First-principles data

AuFe₄Ti [F4̄3m] / MACE-MPA-0 (machine-learned potential) / Poisson's ratio from the Hill-averaged bulk and shear moduli 0.289 / polycrystalline longitudinal sound velocity 5.038 km s⁻¹ / isotropic aggregate VS 2.743 km s⁻¹ / Debye temperature from elastic constants 384.2 K
Hf₂C [Fd3̄m] / DFT (PBEsol) / Poisson's ratio from the Hill-averaged bulk and shear moduli 0.266 / polycrystalline longitudinal sound velocity 4.623 km s⁻¹ / isotropic aggregate VS 2.610 km s⁻¹ / Debye temperature from elastic constants 342.6 K
GaRe₃ [Fm3̄m] / DFT-LDA / Poisson's ratio from the Hill-averaged bulk and shear moduli 0.394 / polycrystalline longitudinal sound velocity 4.837 km s⁻¹ / isotropic aggregate VS 2.020 km s⁻¹ / Debye temperature from elastic constants 281.2 K
Ra₂NaO₆I [Fm3̄m] / DFT (PBEsol) / Poisson's ratio from the Hill-averaged bulk and shear moduli 0.260 / polycrystalline longitudinal sound velocity 4.319 km s⁻¹ / isotropic aggregate VS 2.458 km s⁻¹ / Debye temperature from elastic constants 329.2 K
Nb₃Te [Pm3̄n] / r2SCAN meta-GGA / Poisson's ratio from the Hill-averaged bulk and shear moduli 0.277 / polycrystalline longitudinal sound velocity 5.737 km s⁻¹ / isotropic aggregate VS 3.186 km s⁻¹ / Debye temperature from elastic constants 401.0 K
GaCuBr₄ [I4̄] / DFT (PBEsol) (remark: doubtful: two programs disagree under PBEsol) / Poisson's ratio from the Hill-averaged bulk and shear moduli 0.193
TiRuPdPt [Pmmm] / DFT (PBEsol) / Poisson's ratio from the Hill-averaged bulk and shear moduli 0.274 / polycrystalline longitudinal sound velocity 5.739 km s⁻¹ / isotropic aggregate VS 3.201 km s⁻¹ / Debye temperature from elastic constants 437.7 K
NiMoCoAl [Pmmm] / DFT (PBEsol) / Poisson's ratio from the Hill-averaged bulk and shear moduli 0.367 / polycrystalline longitudinal sound velocity 5.911 km s⁻¹ / isotropic aggregate VS 2.712 km s⁻¹ / Debye temperature from elastic constants 393.1 K
TaTlSr₂O₆ [Fm3̄m] / HSE06 hybrid DFT / Poisson's ratio from the Hill-averaged bulk and shear moduli 0.354 / polycrystalline longitudinal sound velocity 5.391 km s⁻¹ / isotropic aggregate VS 2.561 km s⁻¹ / Debye temperature from elastic constants 353.6 K
RuYNaH₆ [F4̄3m] / DFT (PBEsol) / Poisson's ratio from the Hill-averaged bulk and shear moduli 0.225 / polycrystalline longitudinal sound velocity 5.565 km s⁻¹ / isotropic aggregate VS 3.315 km s⁻¹ / Debye temperature from elastic constants 520.2 K
InB3N4 [P-43m] / DFT (PBEsol) / Poisson's ratio from the Hill-averaged bulk and shear moduli 0.271 / empirically predicted hardness HV 22.70 GPa / polycrystalline longitudinal sound velocity 9.499 km s⁻¹ / isotropic aggregate VS 5.327 km s⁻¹ / Debye temperature from elastic constants 883.9 K
ordered CaGe₀.₅Si₀.₅ [Amm2] / DFT (PBEsol) / Poisson's ratio from the Hill-averaged bulk and shear moduli 0.207 / polycrystalline longitudinal sound velocity 5.759 km s⁻¹ / isotropic aggregate VS 3.500 km s⁻¹ / Debye temperature from elastic constants 402.0 K
MgCa₂Ba [Fm3̄m] / HSE06 hybrid DFT / Poisson's ratio from the Hill-averaged bulk and shear moduli 0.255 / polycrystalline longitudinal sound velocity 3.382 km s⁻¹ / isotropic aggregate VS 1.939 km s⁻¹ / Debye temperature from elastic constants 187.6 K
FeMoHf₂ [Fm3̄m] / HSE06 hybrid DFT / Poisson's ratio from the Hill-averaged bulk and shear moduli 0.327 / polycrystalline longitudinal sound velocity 4.461 km s⁻¹ / isotropic aggregate VS 2.260 km s⁻¹ / Debye temperature from elastic constants 294.7 K
CuMo₂Ti₂ [I4/mmm] / DFT (PBEsol) / Poisson's ratio from the Hill-averaged bulk and shear moduli 0.316 / polycrystalline longitudinal sound velocity 6.005 km s⁻¹ / isotropic aggregate VS 3.114 km s⁻¹ / Debye temperature from elastic constants 422.6 K
ScTaAl4 [F-43m] / HSE06 hybrid DFT / Poisson's ratio from the Hill-averaged bulk and shear moduli 0.179 / polycrystalline longitudinal sound velocity 6.868 km s⁻¹ / isotropic aggregate VS 4.294 km s⁻¹ / Debye temperature from elastic constants 552.5 K
rock-salt lanthanum phosphide / r2SCAN meta-GGA / Poisson's ratio from the Hill-averaged bulk and shear moduli 0.241 / polycrystalline longitudinal sound velocity 5.258 km s⁻¹ / isotropic aggregate VS 3.072 km s⁻¹ / Debye temperature from elastic constants 334.4 K
CoNiB2 [Amm2] / DFT (PBEsol) / Poisson's ratio from the Hill-averaged bulk and shear moduli 0.301 / polycrystalline longitudinal sound velocity 8.074 km s⁻¹ / isotropic aggregate VS 4.308 km s⁻¹ / Debye temperature from elastic constants 725.5 K
Ti₄S₃O₃ [C2] / DFT (PBEsol) / Poisson's ratio from the Hill-averaged bulk and shear moduli 0.292 / polycrystalline longitudinal sound velocity 6.669 km s⁻¹ / isotropic aggregate VS 3.615 km s⁻¹ / Debye temperature from elastic constants 499.2 K
half-Heusler IrNbGe / DFT-LDA / Poisson's ratio from the Hill-averaged bulk and shear moduli 0.331 / polycrystalline longitudinal sound velocity 5.338 km s⁻¹ / isotropic aggregate VS 2.682 km s⁻¹ / Debye temperature from elastic constants 346.9 K
BaMg4La [F-43m] / HSE06 hybrid DFT / Poisson's ratio from the Hill-averaged bulk and shear moduli 0.259 / polycrystalline longitudinal sound velocity 3.912 km s⁻¹ / isotropic aggregate VS 2.231 km s⁻¹ / Debye temperature from elastic constants 234.7 K
Ti3TaO [Pm-3m] / HSE06 hybrid DFT / Poisson's ratio from the Hill-averaged bulk and shear moduli 0.286 / polycrystalline longitudinal sound velocity 6.325 km s⁻¹ / isotropic aggregate VS 3.465 km s⁻¹ / Debye temperature from elastic constants 474.2 K
AlBa₂Si [Amm2] / DFT (PBEsol) / Poisson's ratio from the Hill-averaged bulk and shear moduli 0.259 / polycrystalline longitudinal sound velocity 3.408 km s⁻¹ / isotropic aggregate VS 1.942 km s⁻¹ / Debye temperature from elastic constants 200.7 K
Sc₆Y₂N [Fm3̄m] / DFT (PBEsol) / Poisson's ratio from the Hill-averaged bulk and shear moduli 0.371